Simulation summary

Calculations on an ordered monolayer of the phosphonic acid C4H11O3P (R-PO(OH)2 → RPO3H* + ½ H2, R = butyl) on bare TiC(100) (3.06 molecules per nm², 2 per cell) with rev-vdW-DF2 yield a no. of gauche bonds in tails of 0 per cell, an average number of bonds anchoring the adsorbate to the surface of 2 per molecule and an average O–Ti bond length (molecule–surface) of 2.06 Å.
Calculations on an ordered monolayer of the thiol C11H25NS (R-SH → RS* + ½ H2, R = 11-aminoundecyl) on clean TiN(100) surface (3.2 molecules/nm², 2 per cell) with rev-vdW-DF2 yield a no. of gauche bonds in tails of 0 per cell, an average number of bonds anchoring the adsorbate to the surface of 2 per molecule and an average S–Ti bond length (molecule–surface) of 2.63 Å.
Calculations on an ordered monolayer of the phosphonic acid C12H27O3P (R-PO(OH)2 → RPO3H* + ½ H2, R = dodecyl) on bare WC(0001), ending in W (3.42 molecules/nm², 1 per cell) with rev-vdW-DF2 yield a no. of gauche bonds in tails of 0 per cell, an average number of bonds anchoring the adsorbate to the surface of 3 per molecule and an average O–W bond length (molecule–surface) of 2.28 Å.
Calculations on an ordered monolayer of the sulfonic acid C10H5F17O3S (R-SO3H → RSO3* + H*, R = 1H,1H,2H,2H-perfluorodecyl, H* on a surface anion) on bare hexagonal La2O3(0001) (2.49 molecules/nm², 1 per cell) with rev-vdW-DF2 (remark: includes a rearrangement of the surface) yield a no. of gauche bonds in tails of 0 per cell, an average number of bonds anchoring the adsorbate to the surface of 6 per molecule and an average O–La bond length (molecule–surface) of 2.97 Å.
Calculations on an ordered monolayer of the carboxylic acid C12H24O3 (R-COOH → RCOO* + H*, R = 11-hydroxyundecyl, H* on a surface anion) on clean GaN(10-10) surface (4.06 molecules/nm², 2 per cell) with rev-vdW-DF2 yield a no. of gauche bonds in tails of 0 per cell, an average number of bonds anchoring the adsorbate to the surface of 1.5 per molecule and an average O–Ga bond length (molecule–surface) of 1.96 Å.
With rev-vdW-DF2, we obtain for an ordered monolayer of the amine C10H6F17N (R-NH2 → RNH2*, R = 1H,1H,2H,2H-perfluorodecyl) on bare tetragonal SrTiO3(001), TiO2-ended (2.2 molecules/nm², 2 per cell) a no. of gauche bonds in tails of 0 per cell, an average number of bonds anchoring the adsorbate to the surface of 1 per molecule and an average N–Ti bond length (molecule–surface) of 2.23 Å.
Calculations on an ordered monolayer of the thiol C10H5F17S (R-SH → RS* + ½ H2, R = 1H,1H,2H,2H-perfluorodecyl) on (111) face of bare platinum (3 molecules/nm², 1 per cell) with rev-vdW-DF2 yield a no. of gauche bonds in tails of 0 per cell, an average number of bonds anchoring the adsorbate to the surface of 2 per molecule and an average S–Pt bond length (molecule–surface) of 2.31 Å.
Calculations on an ordered monolayer of the sulfonic acid C18H38O3S (R-SO3H → RSO3* + H*, R = octadecyl, H* on a surface anion) on clean rutile TiO2 (110) surface (3.49 molecules/nm², 2 per cell) with rev-vdW-DF2 (remark: sensitive to the slab's thickness) yield a no. of gauche bonds in tails of 0 per cell, an average number of bonds anchoring the adsorbate to the surface of 1.5 per molecule and an average O–Ti bond length (molecule–surface) of 2.06 Å.
Calculations on an ordered monolayer of the carboxylic acid C19H38O2 (R-COOH → RCOO* + H*, R = octadecyl, H* on a surface anion) on clean β-Ga2O3 (010) surface (1.46 molecules/nm², 1 per cell) with rev-vdW-DF2 yield a no. of gauche bonds in tails of 0 per cell, an average number of bonds anchoring the adsorbate to the surface of 2 per molecule and an average O–Ga bond length (molecule–surface) of 1.94 Å.
Calculations on an ordered monolayer of the phosphonic acid C12H27O3P (R-PO(OH)2 → RPO3H* + H*, R = dodecyl, H* on a surface anion) on α-Al2O3 (surface orientation (1-102), no adsorbates) (2.74 molecules/nm², 2 per cell) with rev-vdW-DF2 (remark: protons moved, so the layer isn't quite the equation's product) yield a no. of gauche bonds in tails of 0 per cell, an average number of bonds anchoring the adsorbate to the surface of 2 per molecule and an average O–Al bond length (molecule–surface) of 1.83 Å.
Calculations on an ordered monolayer of the carboxylic acid C12H25NO2 (R-COOH → RCOO* + ½ H2, R = 11-aminoundecyl) on bare Ag(111) (5.56 molecules per nm², 2 per cell) with rev-vdW-DF2 yield a no. of gauche bonds in tails of 0 per cell, an average number of bonds anchoring the adsorbate to the surface of 2.5 per molecule and an average O–Ag bond length (molecule–surface) of 2.33 Å.
Calculations on an ordered monolayer of the phosphonic acid C11H25O3P (R-PO(OH)2 → RPO3H* + ½ H2, R = undecyl) on clean NiAl(110) surface (3.46 molecules/nm², 2 per cell) with rev-vdW-DF2 yield a no. of gauche bonds in tails of 0 per cell, an average number of bonds anchoring the adsorbate to the surface of 2 per molecule and an average O–Al bond length (molecule–surface) of 1.90 Å.